COS adsorbed on α-cristobalite SiO2(101) with 4.9 single silanols per nm², coverage 0.61 per nm², intact | r2SCAN+rVV10 | length of the shortest O-H···O H-bond, measured from the surface H atom to the acceptor 2.00 Å | largest Δr(C–O) upon adsorption 0.007 Å | largest Δr(S–C) upon adsorption -0.007 Å
reaction SiHCH2CHCH2* → CH2CHCH2* + SiH* on Si-terminated MnP-type RhSi(011) (axes b < a < c) | harmonic transition-state theory on optB88-vdW//rev-vdW-DF2 (remark: the same calculation in rev-vdW-DF2 missed its lab check on barriers) | log10 of the forward rate coefficient in s⁻¹ at 200 °C 9.3 | log10 of the forward rate coefficient in s⁻¹ at 300 °C 10.2 | log10 of the forward rate coefficient in s⁻¹ at 400 °C 10.9 | base-10 logarithm of the per-site reverse rate constant in s⁻¹ at 300 °C and unit coverages 11.4
B4V3 in Immm, (101) top surface, current along [010], single crystal with fully diffuse surfaces | r2SCAN + a Boltzmann size-effect model (remark: not checked against measurements; its bulk resistivity comes from a calculation that missed its lab check) | film resistivity ρ at t = 5 nm, T = 295 K 23.6 μΩ cm | film resistivity ρ at t = 10 nm, T = 295 K 17.5 μΩ cm | film resistivity ρ at t = 20 nm, T = 295 K 14.2 μΩ cm
Al(C2H5)Cl2* → Al(C2H5)Cl* + Cl* on the Al-terminated Al3Ta(110) surface | rev-vdW-DF2 (remark: this method missed its lab check) | barrier height from the adsorbed reactant to the transition state 0.50 eV | apparent activation energy relative to the gas-phase reactant -1.58 eV
Ge (Fd-3m) doped with 1.85 at.% substitutional Te (8.1×10²⁰ cm⁻³), periodic array of neutral dopants, at the undoped r2SCAN lattice, no spin-orbit coupling, conduction band edge taken at L | r²SCAN (remark: not checked against measurements) | Fermi level relative to the conduction band minimum in the rigid-band model of the undoped host with the same number of electrons 0.561 eV | Fermi-level density of states N(EF) for the same number of electrons in rigid host bands 8.2e+21 per eV per cm³
α-Al2O3 in R-3c, nearest-neighbor C(Al)–Vac(Al) pair, charge +3, spin 5/2, about C1 symmetry, nucleus: O with 4 Al at 1.86 to 2.07 Å, 2.46 Å from the atom with the most spin | r2SCAN on HSE06 geometries (remark: in a test radical the isotropic part was over 25% off the all-electron value) | ¹⁷O isotropic hyperfine coupling constant -5.59 MHz | ¹⁷O dipolar hyperfine coupling T (A∥ = a_iso + 2T) -5.69 MHz
Co(CH2CHCH2)(CO)2* → Co(CH2CHCH2)(CO)* + CO* on Co(0001) | optB88-vdW//rev-vdW-DF2 (remark: this method puts whole depositions too far uphill) | reaction energy with each species adsorbed separately 0.01 eV
clean (100)-oriented TiN surface, H2 adsorbed on a full inhibitor layer of bis(dimethylamino)dimethylsilane (bound by SiMe2(NMe2)2 → SiC4H12N* + C2H6N*; 1.1 per nm²), 1.78 nm² cell, gas at 10 Pa | transition-state theory on r2SCAN+rVV10 (remark: this method missed its lab check on layers' densities and losses) | log10 θeq of the intact molecule at 250 °C, neglecting reactions -10.2